Simulation summary

r²SCAN run on magnesium aluminum selenide (MgAl2Se4) (P-42m, no. 111), S replacing Se, 1 in 16 finished: substitution energy = -0.40 eV
r²SCAN run on strontium oxide chloride (P63mc, no. 186), K replacing Sr (10-fold site), 1 in 16 finished: substitution energy = 4.19 eV
PBEsol run on Sc2SbTe (R-3m, no. 166), Zr replacing Sc, 1 in 14 finished: substitution energy = 1.00 eV
PBEsol run on Cr2B (I4/mcm), Ti substituting for Cr, 1 in 16 finished: substitution energy = -0.03 eV